First-principles data

Na$_\text{Pb}$ in plumbic oxide [Pnma] (substituted fraction x = 1/8) was studied in DFT-r2SCAN, where its density of states within about 0.4 eV of the Fermi level equals 0.926 states/eV per atom. Within DFT-HSE06, the (110) surface of Sc2FeAg [P4/mmm] (8.8 Å film) (remark: doubtful) is found to have a computed band gap of 0.00 eV. Sr3AlGaAs4 [Cm] was studied in DFT-PBEsol (remark: doubtful: the cell and its end members may not have kept one structure), where its energy of mixing from Sr3Ga2As4 and Sr3Al2As4 in the C2/m structure equals 1.523 meV/atom. Within DFT-PBEsol, Nb$_\text{Sc}$ (site 1 of 3) in Sc$_{3}$Zr [C2/m] (substituted fraction x = 1/24) is found to have a substitution energy of 0.32 eV. Ti$_\text{Ge}^{0}$ in Ti$_{6}$Ge$_{2}$Si [P31m] (pure-element reservoirs, 54-atom supercell) was studied in MS-B86bl (remark: doubtful: it includes the strain energy of another functional's geometry), where its formation energy equals 3.30 eV. V$_\text{Se}^{0}$ in In$_{2}$Ga$_{2}$SeTe$_{3}$ [P3m1] (pure-element reservoirs, 32-atom supercell) was studied in DFT (LDA) (remark: doubtful: it includes the strain energy of another functional's geometry), where its formation energy equals 2.24 eV. Within DFT-r2SCAN, Sr$_{4}$CaCdN$_{2}$Bi$_{2}$ [P4/mmm] is found to have a formation energy of -0.95 eV/atom. Within HISS, the (010) surface plane of In$_{5}$P$_{2}$As$_{2}$Sb [Cm] (4.3 Å thick) is found to have a computed smallest direct gap of 2.561 eV. Within optB86b-vdW, the (110) surface plane of NiAl$_{4}$ [I4/mmm] (3.9 Å thick) is found to have a computed band gap of 0.00 eV. Within DFT-r2SCAN, neutral antisite vanadium on the Hf sublattice in Ba$_{3}$Hf$_{2}$VO$_{9}$ [P$\bar{3}$m1] (pure-element reservoirs, 30-atom supercell) (remark: doubtful: the run may have ended in a false, metastable or unconverged electronic or spin state) is found to have a formation energy of 3.74 eV. N$_\text{C}^{0}$ (site 2 of 2) in Ti$_{8}$C$_{3}$N$_{5}$ [P$\bar{1}$] (32 atoms per supercell) was studied in r2SCAN+rVV10, where its density of states within about 0.4 eV of the Fermi level equals 0.343 states/eV per atom. Within HISS, the (10-10) surface of Fe3Al2Si [P63/mmc] (4.1 Å film) is found to have a work function of 4.34 eV. A thin (001)-oriented layer of MnAl$_{2}$Ge (thickness: approx. 8 Å, indexing: ordered cell) was studied in PBEsol+SOC, where its net magnetic moment equals 0.06 μB/atom. The (110) surface of Ti3Ir [Fm-3m] (8.8 Å film) was studied in rev-vdW-DF2, where its density of states within about 0.2 eV of the Fermi level equals 1.519 states/eV per atom. Within DFT-PBEsol, Ta$_{16}$Nb$_{4}$C$_{15}$S [Cm] is found to have a density of states within about 0.4 eV of the Fermi level of 0.355 states/eV per atom. Within HISS+SOC, the (101) surface of Ba4SnP [P4/mmm] (13.7 Å film) is found to have a work function of 1.68 eV.